{"compound": "the gas-phase ligand exchange ScBr3 + SiF4 → ScBr2F + SiBrF3", "method": "ωB97X-D3(BJ)", "reacting Sc-Br bond length in reactant 1 [Å]": 2.41, "Mayer bond order (MBO) of the reactive Sc–Br bond in the first reactant": 1.12, "Hirshfeld atomic charge on scandium in reactant 1 [e]": 0.59, "internuclear distance of the reacting Si–F bond in the second reactant [Å]": 1.57, "BO_Mayer(Si–F) of the reacting bond in reactant 2": 1.20, "Hirshfeld charge at the Si center of the second reactant [e]": 0.69}